Calculated properties

Ag2Sc [I4/mmm] by PBE -> lattice constant a 3.566 Å, lattice constant c 8.977 Å, density 7.585 g/cm³, mean distance to the nearest neighbour 2.930 Å; vs experimental value: a = 3.519, c = 8.992 Å (MoSi2 type)